{"formula": "V5GaSi2", "sg": "I4/mcm, #140", "xc": "r2SCAN meta-GGA", "ρλ figure of merit along the worst transport axis [×10⁻¹⁶ Ω m²]": 25.8}
{"formula": "NiRh3Ga", "sg": "Cmcm, #63", "xc": "r2SCAN meta-GGA", "ρλ figure of merit along the worst transport axis [×10⁻¹⁶ Ω m²]": 18.4, "degree of spin polarization of the current [%]": -6}